Calculated properties

amorphous InGaZnO4 quenched at 270 K/ps, O atom (bonded to 1 In, 1 Ga and 1 Zn; 3.43 Å from the defect) at an O vacancy holding one H (charge -1; as H on metal; the missing O was bonded to 1 In, 1 Ga and 2 Zn; nearest metals Ga at 1.9 Å, Zn at 2.1 Å, In at 2.3 Å, Ga at 2.4 Å and Zn at 2.5 Å) / HSE06 on r2SCAN geometries (remark: such values missed their lab check; a learned potential made the glass; metals trap two of the electrons, and in HSE06 such forms are almost never as stable as charge +1) / ¹⁷O quadrupolar coupling constant C_Q 5.41 MHz
amorphous In-Ga-Zn-O (In:Ga:Zn = 2:2:1), O atom (neighbours Ga at 1.86 Å (which has 4 O), In at 2.10 Å (5 O), In at 2.13 Å (6 O)), pristine structure from quench run 5 / LAK ΔSCF on r2SCAN geometries (remark: not checked against measurements; a learned potential made the glass) / O 1s BE shift vs. mean O BE of the defect-free film -0.11 eV
oxygen vacancy in TiN(001)/amorphous HfO2/TiN(001) capacitor stack with 5.2 nm⁻² of additional oxygen, 2.1 Å from the outermost atomic plane of the electrode at interface 1, coordinated by 1 Hf and 1 Ti, 8.6×10¹³ cm⁻² / LAK (remark: one site in one model; only its sign was checked against measurements) / ΔΦ_B,n (> 0 when the effective work function increases) -0.24 eV
gas-phase ion-pair formation e⁻ + Ni(MeCp) → Ni⁺ + MeCp⁻ + e⁻ / ωB97M-V//ωB97X-D3(BJ) (remark: not checked against measurements; unsure, as CCSD(T) disagrees) / reaction threshold energy from thermochemistry at 0 K 8.69 eV
a single Rh adatom on Rh(111) under 1.5% of biaxial compression / DFT (PBEsol) / d_TS(ad–Rh), shortest, lowest-barrier hop 2.39 Å / height h at the TS of the most favorable hop, above the top atom of the clean surface 1.94 Å / Bader charge at the transition state of the lowest-barrier hop 0.03 e / absolute Hirshfeld spin moment of the adatom at the saddle point of the easiest hop 0.00 μB
Ge(GeH3)(OH)2-GeH3 + HCl reaction in water (Ge-Ge cleavage, Ge cluster model), reactants plus 3 explicit H2O, preformed etchant complex conc. 1 M, direct non-adduct route / PBE0-D3(BJ)/SMD//B3LYP-D4 (remark: this method missed its lab check; in ωB97M-V/SMD it lies below a neighboring minimum, so is no barrier from that side) / free energy of the second transition state (2 hydrogen transfers) with respect to the isolated reactants at 25 °C 112.6 kJ/mol
GaN, interstitial Si (Si_i), charge state +4, free-carrier scattering neglected, defect concentration 1 × 10²⁰ cm⁻³, T = 300 K, RTA / r2SCAN + T-matrix and Boltzmann transport (remark: this method missed its lab check on dopants that give free carriers; the defect's scattering is probably a little low) / phonon frequency at 50% cumulative lattice thermal conductivity 1.5 THz / phonon MFP Λ at κ_cum/κ_L = 50% 1500 nm
gas-phase reaction BiF3 → BiF2 + F / CCSD(T)//PBE0-D3(BJ) (remark: not checked against measurements) / BDE at 298 K 426.8 kJ/mol
lone Ru adatom on the Cu-alloyed Mo(110) surface, with Cu in 25% of top-layer sites / r2SCAN+rVV10 (remark: the added element's arrangement is assumed) / d_TS(ad–Mo), shortest, lowest-barrier hop 2.21 Å / height h at the TS of the most favorable hop, above the top atom of the clean surface 1.73 Å / Bader charge at the transition state of the lowest-barrier hop -0.44 e / absolute Hirshfeld spin moment of the adatom at the saddle point of the easiest hop 0.24 μB
electron-induced cleavage of a free Os(OH)4 molecule into neutral Os(OH)3, the OH⁺ fragment ion and 2 outgoing electrons / r2SCAN-D4//ωB97X-D3(BJ) (remark: not checked against measurements; a ground state's spin is unsure) / reaction threshold energy from thermochemistry at 0 K 16.29 eV
organosilicate glass (SiCOH) with CH3/Si = 2/3 (Si27C18O45H54 model), reaction Si-CH3 + NH3 → Si-NH2 + CH4 of one molecule with one Si-CH3 bond, at the top of the barrier for cleaving one typical 1.84 Å bond between the attacked Si center with 3 O and 1 C ligands and a leaving C connected to 3 H and 1 Si at 109, 111 and 113 degrees to that bond / r2SCAN+rVV10 (remark: the glass is a bond-switching model) / magnitude of the imaginary frequency with all other glass atoms fixed 1162 cm^-1 / distance of the departing carbon atom from the attacked silicon atom 2.23 Å / Si–N distance (attacked atom to the molecule's N) 1.87 Å / N–H distance (N from the molecule, H the transferred atom) 1.39 Å / C···H distance (leaving atom to transferred atom) 1.31 Å
cubic PdAl (space group P213, cubic), exactly stoichiometric / RPBE + transition-state theory with r2SCAN vibrations (remark: the same calculation in r2SCAN missed its lab check on diffusion in compounds) / -d ln D/d(1/k_BT) at 300 °C, D being the net-transport (not tracer) diffusivity of Pd 3.23 eV / log10 D_Pd (cm²/s) at 100 °C, net transport, not tracer -43.7 / log10 D_Pd (cm²/s) at 300 °C, net transport, not tracer -28.5 / log10 D_Pd (cm²/s) at 400 °C, net transport, not tracer -24.3
fluorinated α-Al2O3(0001), with 10.2 F per nm², reaction Al* + F* + Hacac(g) → Al(acac)* + HF(g) at a top Al atom (originally bonded to 3 F and 3 O), in a rebuilt form of the surface, 1.37 nm² cell / ωB97M-V//r2SCAN+rVV10 (remark: not checked against measurements; the starting site has a lower form; the surface has many rebuilt forms, and lower ones may exist) / reaction energy for uptake of the ligand -1.77 eV
indium gallium oxide (amorphous, 1 In per 2 Ga), O atom (bonded to 1 In and 2 Ga; 3.21 Å from the defect) at an O vacancy (charge +2; the missing O was bonded to 1 In and 2 Ga; nearest metals Ga at 1.8 Å, Ga at 2.2 Å, In at 2.7 Å, Ga at 3.5 Å and Ga at 3.5 Å) / DFT (r2SCAN) (remark: such values missed their lab check; a learned potential made the glass; includes a lasting rearrangement of the glass) / ¹⁷O quadrupolar coupling constant C_Q 6.34 MHz / asymmetry parameter of the nuclear quadrupole interaction 0.16
H atom transfer from adsorbed PH3 to the Al-terminated RuAl(100) surface, leaving PH2* / r2SCAN+rVV10//rev-vdW-DF2 (remark: not checked against measurements) / reaction energy with each species adsorbed separately -0.29 eV
Sn-doped t-HfO2 (P42/nmc) with 6.25% cation substitution and 3.12% of O sites vacant, the vacancies left uncompensated, 0 GPa, Hf30Sn2O62 quasirandom supercell, single configuration / hybrid DFT (HSE06) (remark: not checked against measurements; the tetragonal cell is distorted, and is tetragonal only on average; the cell is held, and may deform if free) / orientationally averaged ε_∞ 4.57
bare Ge(001)-(2×1) surface, biaxial strain −3.0%, neutral Si atom on Ge's site, in-plane supercell area 1.20 nm² / r2SCAN+rVV10 / d_avg of the Si–host bonds with Si in atomic layer 6 2.38 Å / mean length of the Si atom's bonds to the host (in the ninth atomic layer) 2.38 Å
gas-phase dissociative electron attachment e⁻ + SiMeCl → SiCl⁻ + CH3 / r2SCAN-D4//ωB97X-D3(BJ) (remark: not checked against measurements) / reaction threshold energy from thermochemistry at 0 K 1.52 eV
polar orthorhombic (Pca21) ZrO2 with Y on 6.25% of the cation sites, Ce on 3.12% of the cation sites and compensating vacancies on 1.56% of the O sites, stress-free, one quasi-random Zr29Y2CeO63 cell, uniform polarization reversal with the polar and spacer layers swapping roles / HSE06 on r2SCAN+rVV10 geometries (remark: not checked against measurements) / ferroelectric switching barrier 30.9 meV per formula unit
gaseous ScI2, name: scandium diiodide / ωB97M-V//ωB97X-D3(BJ) / ΔE_relax (cation, neutral geometry → cation geometry) -0.38 eV
single Co atom adsorbed on graphene, without surface reaction / DFT (PBEsol) (remark: the same calculation in r2SCAN+rVV10 missed its lab check) / E_b = E_slab + E_atom − E_slab+atom 1.77 eV
V_O + NH complex near the a-SiO2/a-InGaZnO4 interface, 0.8 Å deep in a-InGaZnO4, measured from interface 1 / hybrid DFT (HSE06) (remark: one site in one model) / total spin magnetic moment (q = 0) 0.00 μB
homogeneous gas reaction in which SiHCl3 and Al(CH3)3 swap ligands to yield SiHCl2CH3 and Al(CH3)2Cl / transition-state theory with Eckart tunneling on PW6B95-D3(BJ)//ωB97X-D3(BJ) (remark: not checked against measurements) / log10(k_∞/cm³ molecule⁻¹ s⁻¹) at 100 °C -23.4 / log10(k_∞/cm³ molecule⁻¹ s⁻¹) at 200 °C -21.7 / log10(k_∞/cm³ molecule⁻¹ s⁻¹) at 300 °C -20.5 / log10(k_∞/cm³ molecule⁻¹ s⁻¹) at 400 °C -19.6
one sodium atom on an unsupported 1T-phase ZrS2 monolayer with one sulfur vacancy on the upper side, initial adsorption site, atom arriving from below / r2SCAN+rVV10 (remark: the spin state depends on the k-mesh) / Na magnetic moment (Hirshfeld) 0.00 μB / M_tot 1 μB
isolated Co⁰–Pd⁰ atom pair, most stable electronic state found within the spin-unrestricted approach / scalar-relativistic r2SCAN / net number of unpaired electrons at 0.3 Å 1 / net number of unpaired electrons at 0.35 Å 1 / net number of unpaired electrons at 0.4 Å 1 / net number of unpaired electrons at 0.45 Å 1 / net number of unpaired electrons at 0.5 Å 1 / net number of unpaired electrons at 0.6 Å 3
gaseous BCl3(NMe3), name: trichloro(trimethylamine)boron / ωB97M-V//ωB97X-D3(BJ) (remark: the ion is at best metastable) / B 2p component of the MO hosting the attached electron after dissociation of the anion 43 % / Cl 3p component of the MO hosting the attached electron after dissociation of the anion 27 % / B 2s component of the MO hosting the attached electron after dissociation of the anion 18 % / proportion of the fragmented anion's extra-electron orbital not accounted for by shells occupied in the isolated atoms 11 % / root-mean-square (RMS) radius of the attached electron's orbital in the fragmented anion 1.8 Å
amorphous MoO3 with 4.1 OH per nm² (a model of molybdenum's native oxide), MoO2Cl2 adsorbed on a full inhibitor layer of 3-hexyne (bound by hexyne + H* → C6H11*; 2.7 per nm²), 1.46 nm² cell, gas at 10 Pa / transition-state theory on HSE06-D3(BJ)//r2SCAN+rVV10 (remark: not checked against measurements; one patch of a glass that a learned potential made; with estimated vibrations) / log10(equilibrium coverage) of the molecularly adsorbed species at 400 °C, as a fraction of sites and with reactions neglected -8.9
abstraction reaction BCl3 + H → BCl2 + HCl in the gas phase / ωB97X-D3(BJ) / length of the first reactant's boron–chlorine bond undergoing reaction 1.74 Å / first-reactant Mayer bond order for the B–Cl bond that undergoes reaction 1.33 / Hirshfeld charge of B in the first reactant 0.16 e
initially bare W(110), after adsorbing 7.1 F per nm², 0.85 nm² cell / rev-vdW-DF2//r2SCAN+rVV10 (remark: r2SCAN+rVV10 missed its lab check on level shifts) / work function 5.34 eV / work function shift with respect to the unmodified surface 0.34 eV
gaseous InH3, name: indium trihydride / ωB97X-D3(BJ) / ZPVE 0.462 eV
SiCl3CH3 on Si-terminated TiSi(210) (b < c < a setting) / r2SCAN+rVV10//rev-vdW-DF2 (remark: the same calculation in rev-vdW-DF2 missed its lab check) / adsorption energy E_ads (negative = bound) -0.64 eV / reaction energy of formation from gaseous CH4, SiH4, HCl and H2 -3.13 eV
MgO, substitutional Na on the Mg site (Na_Mg), in the q = -1 charge state / DFT (r2SCAN) / diagonal element of the isotropic on-site force-constant matrix of Na 10.6 eV/Å²